DFT results

bromoform (CHBr3) (P63) (at 2 GPa) was studied in HSE06+D3 (remark: doubtful), where its m$_h$* (harmonic average over directions) equals 1.088 m0.
KCoBa$_2$N (No. 123) was studied in PBEsol (remark: without LO-TO splitting), where its highest phonon wavenumber at q = 0 (without LO–TO splitting) equals 635 cm⁻¹.
Within HSE06, MgZn$_2$La$_4$ (No. 166) is found to have an atomic volume of 30.2 Å3/atom.
ZrNaPO$_5$ (No. 15) was studied in PBEsol, where its median optical transition energy E$_{med}$ equals 9.424 eV.